{"formula": "Ba2ScBiO6", "sg": "P4/mmm", "case": "P4/mmm site ordering, fraction of unlike pairs = 67%", "xc": "r2SCAN", "energy relative to the Fm-3m order [meV/atom]": 35.42}
{"formula": "RhCoAl2", "sg": "P4/mmm", "case": "P4/mmm site ordering, fraction of unlike pairs = 33%", "xc": "r2SCAN", "remark": "doubtful: it includes the strain energy of another functional's geometry", "energy relative to the Fm-3m order [meV/atom]": -28.14}
{"formula": "Cs2AgBiCl6", "sg": "P4/mmm", "case": "P4/mmm site ordering, fraction of unlike pairs = 33%", "xc": "r2SCAN+D3(BJ)", "remark": "doubtful: it includes the strain energy of another functional's geometry", "energy relative to the Fm-3m order [meV/atom]": 68.33}
{"formula": "TiCu2Al", "sg": "P4/mmm", "case": "P4/mmm site ordering, fraction of unlike pairs = 33%", "xc": "BEEF-vdW", "remark": "doubtful: it includes the strain energy of another functional's geometry", "energy relative to the Fm-3m order [meV/atom]": 114.4}
{"formula": "YPd2Bi", "sg": "P4/mmm", "case": "P4/mmm site ordering, fraction of unlike pairs = 67%", "xc": "LDA", "remark": "doubtful: it includes the strain energy of another functional's geometry", "energy relative to the Fm-3m order [meV/atom]": 106.6}
{"formula": "Ir2ZnAl", "sg": "Pm-3m", "xc": "rVV10", "remark": "doubtful: it includes the strain energy of another functional's geometry", "energy relative to the Fm-3m order [meV/atom]": -7.490}
{"formula": "K2ZrTaN6", "sg": "P4/mmm", "case": "P4/mmm site ordering, fraction of unlike pairs = 67%", "xc": "HSE06", "remark": "doubtful: it includes the strain energy of another functional's geometry", "energy relative to the Fm-3m order [meV/atom]": 12.35}
{"formula": "Cs2LiLuI6", "sg": "P4/mmm", "case": "P4/mmm site ordering, fraction of unlike pairs = 67%", "xc": "PBEsol", "energy relative to the Fm-3m order [meV/atom]": 27.61}